When Ti4Ta2WMo2 [P-1, triclinic] is calculated with r2SCAN meta-GGA, the density of states at the Fermi level with spin-orbit coupling is 0.94 per eV per atom.